Simulation summary

At the r2SCAN meta-GGA level, a neutral lanthanum-on-nickel antisite in LaIr3Ni2 (space group P6/mmm) (supercell size: 36 atoms, reference: pure elements) shows a defect formation energy of 1.84 eV.
At the SevenNet-l3i5 (machine-learned potential) level, a neutral aluminum-site vacancy in Ti3Ir2NiInAl2 (space group Amm2) (supercell size: 27 atoms, reference: pure elements) shows a defect formation energy of 2.36 eV.
At the r²SCAN+SOC level, a neutral carbon-site vacancy (next to 1 Ta and 5 Ti) in TaTi3C4 (space group Cmmm) (supercell size: 48 atoms, reference: pure elements) (remark: doubtful: it includes the strain energy of another functional's geometry) shows a defect formation energy of 0.97 eV.
At the HSE06 hybrid DFT level, a neutral zinc-on-titanium antisite in ZnTiN2 (space group I-42d) (supercell size: 40 atoms, reference: pure elements) (remark: doubtful: it includes the strain energy of another functional's geometry) shows a defect formation energy of 7.84 eV.
At the r2SCAN meta-GGA level, the neutral zinc self-interstitial in wurtzite ZnS (sulfur-rich, 36 atoms/cell) shows a defect formation energy of 5.40 eV.
At the SG4 level, a neutral Sr interstitial in SrPtAl2Si (space group I4mm) (25-atom cell, from the pure elements) shows a defect formation energy of 4.95 eV.
At the DFT (PBEsol) level, a neutral carbon-site vacancy (next to 1 Fe) in Y2FeC2 (space group C2/m) (supercell size: 30 atoms, reference: pure elements) shows a defect formation energy of 1.07 eV.
According to r²SCAN+D3(BJ)-ATM, the neutral gallium self-interstitial in TaZn2Ga4 (space group I4/mmm) (supercell size: 28 atoms, reference: pure elements) (remark: doubtful) has a defect formation energy of 1.00 eV.